Formula & Symmetry & Case & Theory & Remark & E$_{surf}$ [J/m2] \\
\hline
GeIrTi & #46 & (101)-oriented surface & DFT-r2SCAN & - & 1.5 \\
Sr$_{3}$Al$_{2}$O$_{6}$ (tristrontium aluminate) & #148 & (10$\bar{1}$1)-oriented surface & r2SCAN+rVV10 & may be polar & 1.6 \\
Ca$_{2}$O$_{6}$SbSc & #14 & (11$\bar{3}$)-oriented surface & DFT-r2SCAN & - & 1.5 \\
TiP2 & Pnma & (210) surface & DFT-r2SCAN & - & 1.1 \\
Ge$_{5}$Ir$_{4}$ & #116 & (104)-oriented surface & r2SCAN+rVV10 & may be polar & 1.8 \\
NSc$_{6}$Zr$_{2}$ & #15 & (100)-oriented surface & DFT-r2SCAN & - & 1.4 \\
Pt7Ge(SO4)8 & P-1 & (111) surface & DFT-r2SCAN & may be polar & 0.4 \\
Er$_{2}$(SeO$_{3}$)$_{3}$ (erbium selenite) & #2 & (010)-oriented surface & DFT-r2SCAN & - & 0.4 \\
Fe$_{4}$Ni$_{5}$Zn & #47 & (015)-oriented surface & DFT-r2SCAN & - & 2.1 \\
GaSbTi$_{6}$ & #38 & (100)-oriented surface & DFT-r2SCAN & - & 1.7 \\
C49 hafnium disilicide & #63 & (010)-oriented surface & r2SCAN+rVV10 & - & 2.1 \\
PtSi$_{24}$Ta$_{11}$ & #5 & (111)-oriented surface & DFT-r2SCAN & - & 1.8 \\
EuGdP$_{2}$Pd$_{2}$ & #194 & (11$\bar{2}$8)-oriented surface & DFT-r2SCAN & - & 1.1 \\
MoNb$_{4}$Ta$_{4}$ & #139 & (100)-oriented surface & DFT-r2SCAN & - & 2.6 \\
SbSc$_{3}$Se$_{2}$ & #164 & (01$\bar{1}$2)-oriented surface & DFT-r2SCAN & - & 0.5 \\
Ca7PbZn24O32 & P1 & (001) surface & DFT-r2SCAN & - & 0.7 \\